DFT results

Task: estimate the LDA result for Ti3MgC [Pm-3m, cubic].
Answer: density of states within about 0.2 eV of the Fermi level 0.602 states/eV per atom, shear modulus (Hill average) 106.3 GPa, Young's modulus (Hill average) 257.5 GPa, elastic constant C11 321.3 GPa, elastic constant C12 62.17 GPa and elastic constant C44 93.15 GPa

Task: estimate the SevenNet-l3i5 (machine-learned potential) result for MgZrNi2 [P4/mmm, tetragonal].
Answer: formation energy -0.29 eV/atom

Q: What does SevenNet-0 (machine-learned potential) give for Bi4O4TeS [Cmmm, orthorhombic]?
A: The formation energy is -0.96 eV/atom.

Task: estimate the LAK result for Mo2PtRh [Pmm2, orthorhombic].
Answer: density of states within about 0.2 eV of the Fermi level 0.533 states/eV per atom and mean Fermi velocity 5.843 10⁵ m/s

Q: What does LDA give for half-Heusler ZrIrSb?
A: The formation energy is -0.98 eV/atom.

Q: What does HSE06 give for Sn3GeC2Pb2 [R3m, rhombohedral]?
A: The volume is 23.8 Å³/atom.

Experimentally, TeO3 (R-3c) has a formation enthalpy of -348 kJ/mol (298 K).
Task: estimate the PBEsol result for TeO3 [R-3c, rhombohedral] (remark: doubtful: two programs disagree under PBEsol).
Answer: formation energy -0.94 eV/atom

Q: What does HSE12s give for Hf4VRu [P4/mmm, tetragonal] (remark: not the ground state)?
A: The net magnetic moment is 0.66 μB/atom.

Task: estimate the PBEsol result for YMn2O6 [P-31m, trigonal] (remark: without LO-TO splitting).
Answer: highest zone-center phonon frequency 697 cm-1

Q: What does MACE-MPA-0 (machine-learned potential) give for W2IrPt [I4/mmm, tetragonal] (remark: without LO-TO splitting)?
A: The highest zone-center phonon frequency is 156 cm-1.

Task: estimate the HSE06 result for Y2BiSbS6 [Pm].
Answer: theoretical smallest direct gap 1.515 eV

Q: What does PBEsol give for MgCdZnO3 [P3m1, trigonal] (-1% (0001) biaxial strain) (remark: without LO-TO splitting)?
A: The highest zone-center phonon frequency is 600 cm-1.

Task: estimate the PBEsol result for Cu3PTe4 [P-43m, cubic].
Answer: lowest optical phonon at the zone centre (negative if imaginary) 49.25 cm⁻¹

Q: What does r2SCAN give for Ti2InS [R3m, rhombohedral]?
A: The volume is 17.7 Å³/atom.

As measured, Cd0.75Hg0.25Te (alloy, F-43m) has an optical gap of 1.15 eV (film, electrodeposited as x = 0.72, annealed at 300 C with Hg loss, optical absorption).
Q: What does DD-RSH-CAM give for HgCd3Te4 [Amm2, orthorhombic]?
A: The theoretical band gap is 1.13 eV.

Q: What does r2SCAN give for V5Cu [Cmmm, orthorhombic]?
A: The lowest optical phonon at the zone centre (negative if imaginary) is 142.1 cm⁻¹.